Within harmonic transition-state theory on rev-vdW-DF2, the reaction TiCpCl3* → Ti(cyclo[CCHCHCHCH])Cl3* + H* on Al-terminated Al3Ti(110) precovered with 2.9 CH3CH(CH2)CH3 per nm² (1.4 nm² cell) (remark: this method missed its lab check on clean surfaces' barriers; the layer rearranges into a higher form than its reference, and a lower one may exist; the search may have missed a lower arrangement of the layer; any barrier to entering the layer is left out; may be too fast, as any rise to the separated fragments isn't counted) is found to have a decadic logarithm of the reactive sticking coefficient at 300 °C in the absence of blocking by the layer of -6.0. Within harmonic transition-state theory on r²SCAN+rVV10//rev-vdW-DF2, the surface reaction (CH3)2NNH2(ads) → N(CH3)2(ads) + NH2(ads) on NH-covered Ir(111) (7.8 NH per nm²) (1.03 nm² cell) (remark: the same calculation in rev-vdW-DF2 missed its lab check on clean surfaces' barriers; the layer has a lower arrangement that the search missed; any barrier to entering the layer is left out; may be too fast, as any rise to the separated fragments isn't counted) is found to have a decadic logarithm of the reactive sticking coefficient at 300 °C in the absence of blocking by the layer of -2.6. Within harmonic transition-state theory on optB88-vdW//rev-vdW-DF2, the reaction Si2H6* → SiH3SiH2* + H* on Ru(0001) precovered with 2.5 acac per nm² (1.59 nm² cell, acac: acetylacetonate) (remark: the same calculation in rev-vdW-DF2 missed its lab check on clean surfaces' barriers; any barrier to entering the layer is left out) is found to have a decadic logarithm of the reactive sticking coefficient at 300 °C in the absence of blocking by the layer of 0.0. Within harmonic transition-state theory on optB88-vdW//rev-vdW-DF2, the reaction Mo((CH3)3CN)2(N(CH3)2)2* → Mo((CH3)3CN)2(N(CH3)2)* + N(CH3)2* on Si-terminated tetragonal MoSi2(112) precovered with 3.6 I per nm² (1.65 nm² cell) (remark: the same calculation in rev-vdW-DF2 missed its lab check on clean surfaces' barriers; any barrier to entering the layer is left out; no saddle was found on the path; may be too fast, as any rise to the separated fragments isn't counted) is found to have a decadic logarithm of the reactive sticking coefficient at 300 °C in the absence of blocking by the layer of 0.0. the reaction Mo(CH2CHCH2)Cp(CO)2* → Mo(CH2CCH2)Cp(CO)2* + H* on Mo(321) precovered with 6.6 CO per nm² (1.67 nm² cell) was studied in harmonic transition-state theory on RPBE//rev-vdW-DF2 (remark: the barrier may be far too high, as the path may not begin at the reactant's lowest pose; any barrier to entering the layer is left out; may be too fast, as any rise to the separated fragments isn't counted), where its decadic logarithm of the reactive sticking coefficient at 300 °C in the absence of blocking by the layer equals -9.6. the reaction Rh(C2H4)2(Cp)* → Rh(C2H4)(Cp)* + C2H4* on Rh(111) precovered with 5.1 O per nm² (1.57 nm² cell) was studied in harmonic transition-state theory on rev-vdW-DF2 (remark: this method missed its lab check on clean surfaces' barriers; any barrier to entering the layer is left out; only an estimate, as no saddle converged; may be too fast, as any rise to the separated fragments isn't counted), where its decadic logarithm of the reactive sticking coefficient at 300 °C in the absence of blocking by the layer equals -4.0. the decomposition of HCl* to Cl* and H* on the (10-12) surface of TaSi2, Si-terminated and precovered with 5.2 Cl per nm² (1.53 nm² cell) was studied in harmonic transition-state theory on optB88-vdW//rev-vdW-DF2 (remark: the same calculation in rev-vdW-DF2 missed its lab check on clean surfaces' barriers; any barrier to entering the layer is left out), where its decadic logarithm of the reactive sticking coefficient at 300 °C in the absence of blocking by the layer equals -1.3. Within harmonic transition-state theory on RPBE//rev-vdW-DF2, the elementary step SiH2I2* → SiH2I* + I* on the F-precovered (10.1 per nm²) Si-terminated RhSi(011) surface of MnP type, axes b < a < c (1.58 nm² cell) (remark: the layer has a lower arrangement that the search missed; the barrier may be too high, as the path starts above the reactants' lowest state; the surface itself rearranges; counts from the reactant's rearranged layer; the top may be too high, as its layer is in a higher form than the reactant's; may include a further rebuilding of the surface) is found to have a decadic logarithm of the reactive sticking coefficient at 300 °C in the absence of blocking by the layer of -41.0. SiH3Cl* dissociation to SiH3* + Cl* on the Ru/Si termination of CsCl-type RuSi(110), F-precovered at 12.3 nm⁻² (0.97 nm² cell) was studied in harmonic transition-state theory on r²SCAN+rVV10//rev-vdW-DF2 (remark: the same calculation in rev-vdW-DF2 missed its lab check on clean surfaces' barriers; the layer has a lower arrangement that the search missed; the barrier may be far too high, as the path may not begin at the reactant's lowest pose; the surface itself rearranges; counts from the reactant's rearranged layer; the top may be too high, as its layer is in a higher form than the reactant's; may include a further rebuilding of the surface; only an estimate, as no saddle converged), where its decadic logarithm of the reactive sticking coefficient at 300 °C in the absence of blocking by the layer equals -13.7. Within harmonic transition-state theory on optB88-vdW//rev-vdW-DF2, SiF3N(CH3)2* dissociation into N(CH3)2* and SiF3* on the Ni/Si-terminated NiSi(111) surface (remark: the same calculation in rev-vdW-DF2 missed its lab check on barriers) is found to have a log₁₀ of the surface reaction probability per collision from the gas phase at 300 °C of -1.6. the reaction Cu(Me-amd)* → Cu(CH3NC(CH3)NCH2)* + H* on Al-terminated θ-CuAl2(001) precovered with 2.2 Me-amd per nm² (1.83 nm² cell, Me-amd: N,N'-dimethylacetamidinate) was studied in harmonic transition-state theory on r²SCAN+rVV10//rev-vdW-DF2 (remark: the same calculation in rev-vdW-DF2 missed its lab check on clean surfaces' barriers; the layer has a lower arrangement that the search missed; the surface itself rearranges; the layer rearranges into a higher form than its reference, and a lower one may exist; any barrier to entering the layer is left out; may be too fast, as any rise to the separated fragments isn't counted), where its decadic logarithm of the reactive sticking coefficient at 300 °C in the absence of blocking by the layer equals 0.0. HI dissociation (HI* → H* + I*) on NiSi2(111), Si terminated, at an I precoverage of 6.9 per nm² (1.15 nm² cell) was studied in harmonic transition-state theory on optB88-vdW//rev-vdW-DF2 (remark: the same calculation in rev-vdW-DF2 missed its lab check on clean surfaces' barriers; any barrier to entering the layer is left out), where its decadic logarithm of the reactive sticking coefficient at 300 °C in the absence of blocking by the layer equals -3.2. the reaction Co(Me-amd)2* → Co(CH3NC(CH3)NCH2)(Me-amd)* + H* on Co/Si-terminated CoSi(100) precovered with 2.6 N(CH3)2 per nm² (1.56 nm² cell, Me-amd: N,N'-dimethylacetamidinate) was studied in harmonic transition-state theory on r²SCAN+rVV10//rev-vdW-DF2 (remark: the same calculation in rev-vdW-DF2 missed its lab check on clean surfaces' barriers; the slab's lower magnetic state isn't used; may be too fast, as any rise to the separated fragments isn't counted; may be bound too weakly, as this method favours another spin), where its decadic logarithm of the reactive sticking coefficient at 300 °C in the absence of blocking by the layer equals 0.0. Within harmonic transition-state theory on r²SCAN+rVV10//rev-vdW-DF2, the reaction Sc(acac)3* → Sc(acac)2* + acac* on Al/Sc-terminated Al3Sc(111) precovered with 15.3 Al per nm² (2.03 nm² cell, acac: acetylacetonate) (remark: the same calculation in rev-vdW-DF2 missed its lab check on clean surfaces' barriers; the barrier may be far too high, as the path may not begin at the reactant's lowest pose; the surface itself rearranges; DFT didn't follow the whole path; may be too fast, as any rise to the separated fragments isn't counted) is found to have a log₁₀ of the surface reaction probability per collision from the gas phase at 300 °C of 0.0. Within harmonic transition-state theory on RPBE//rev-vdW-DF2, the reaction Ti(N(CH3)2)3(Cp)* → Ti(N(CH3)2)2(Cp)* + N(CH3)2* on Si-terminated C54-TiSi2(111) precovered with 8.8 Si per nm² (1.82 nm² cell) (remark: the surface itself rearranges; the search may have missed a lower arrangement of the layer; may be too fast, as any rise to the separated fragments isn't counted) is found to have a log₁₀ of the surface reaction probability per collision from the gas phase at 300 °C of -17.4. Within harmonic transition-state theory on RPBE//rev-vdW-DF2, the reaction Ru(C6H6)(chd)* → Ru(cyclo[CH2CHCHCHCHCH])(C6H6)* + H* on Al-terminated RuAl(100) precovered with 1.9 CH3CH(CH2)CH3 per nm² (1.61 nm² cell, chd: 1,3-cyclohexadiene) (remark: may be too fast, as any rise to the separated fragments isn't counted) is found to have a decadic logarithm of the reactive sticking coefficient at 300 °C in the absence of blocking by the layer of -21.1.